Calculated properties

We ran optB86b-vdW on r2SCAN geometries on Zr substituting for Si in hexagonal niobium disilicide (space group P6_222) (chemical potentials bounded by the elemental phases or spontaneous vacancy formation, competing compounds not considered) (remark: not checked against measurements) and found that its defect formation energy of dissolved Zr, Nb-rich chemical potentials, bulk Zr reference is 0.95 eV and its defect formation energy of dissolved Zr, Si-rich chemical potentials, bulk Zr reference is 1.75 eV.
We ran PBEsol on r2SCAN geometries on Ca substituting for Co in cubic cobalt disilicide (space group Fm-3m) (chemical potentials bounded by the elemental phases or spontaneous vacancy formation, competing compounds not considered) (remark: not checked against measurements) and found that its defect formation energy of dissolved Ca, Co-rich chemical potentials, bulk Ca reference is 5.04 eV and its defect formation energy of dissolved Ca, Si-rich chemical potentials, bulk Ca reference is 3.31 eV.
We ran r²SCAN on vanadium substituting for Al in cubic AlSc (space group Pm-3m) (chemical potentials bounded by the elemental phases or spontaneous vacancy formation, competing compounds not considered) (remark: not checked against measurements) and found that its defect formation energy of dissolved V, Sc-rich chemical potentials, bulk V reference is -0.65 eV and its defect formation energy of dissolved V, Al-rich chemical potentials, bulk V reference is 0.33 eV.
When Cu on Ni's site in Ni2Si (space group Pnma) (the lowest of the inequivalent sites, rich limits set by the pure elements or spontaneous vacancies, ignoring other compounds) is calculated with r²SCAN (remark: not checked against measurements), the defect formation energy of dissolved Cu, Ni-rich chemical potentials, bulk Cu reference is 0.76 eV and the defect formation energy of dissolved Cu, Si-rich chemical potentials, bulk Cu reference is -0.03 eV.